{"formula": "ZnCo₂Se₄", "sg": "#12", "xc": "HSE", "calculated Eg [eV]": 0.1}
{"formula": "Sr₆La₂Al₅Ta₃O₂₄", "sg": "#166", "xc": "HSE", "calculated Eg [eV]": 5.0}
{"formula": "Cs₃BiSe₃", "sg": "#198", "xc": "DD-r2SCANH with spin-orbit coupling", "calculated Eg [eV]": 3.3}
{"formula": "Au2NbIrTe4", "sg": "P2/m", "case": "no spin", "xc": "r2SCAN+rVV10", "calculated Eg [eV]": 0.0}